Simulation summary

monoclinic Co$_3$CuAu$_4$In$_4$ (space group P2/m, monoclinic)
functional: r2SCAN meta-GGA
mass per unit volume: 10.82 g cm⁻³
average distance from each atom to its closest neighbor: 2.639 Å
lattice constant a: 5.507 Å
b: 6.809 Å
c: 6.092 Å
conventional-cell β: 91.48 degrees

orthorhombic NiAgCu$_{12}$Ge$_2$ (space group Imm2, orthorhombic)
functional: r2SCAN meta-GGA
mass per unit volume: 9.148 g cm⁻³
average distance from each atom to its closest neighbor: 2.525 Å
lattice constant a: 5.174 Å
b: 8.441 Å
c: 8.932 Å
mean bond length at the Ag site for 12-fold coordination: 2.629 Å

orthorhombic Ac$_2$Cu$_2$O$_2$SeS (space group Imma, orthorhombic)
functional: HSE06 hybrid DFT
mass per unit volume: 7.972 g cm⁻³
average distance from each atom to its closest neighbor: 2.448 Å
lattice constant a: 5.834 Å
b: 5.853 Å
c: 17.67 Å
mean bond length at the S site for 4-fold coordination: 2.419 Å

orthorhombic CsRbCaH$_4$ (space group Cmcm, orthorhombic)
functional: HSE06 hybrid DFT
mass per unit volume: 2.766 g cm⁻³
average distance from each atom to its closest neighbor: 2.506 Å
lattice constant a: 6.444 Å
b: 15.19 Å
c: 6.441 Å
mean bond length at the Cs site for 9-fold coordination: 3.203 Å